[harmonic transition-state theory on optB88-vdW//rev-vdW-DF2] Ti(NH2)F2(ads) → Ti(NH2)F(ads) + F(ads) on TiN(100) with mixed N/Ti termination (remark: the same calculation in rev-vdW-DF2 missed its lab check on barriers): log10(k1/s⁻¹), forward step, T = 200 °C = -1.5, log10(k1/s⁻¹), forward step, T = 300 °C = 1.0, log10(k1/s⁻¹), forward step, T = 400 °C = 2.7, lg(k_rev/s⁻¹) at 300 °C, site-normalised, unit coverages = 5.9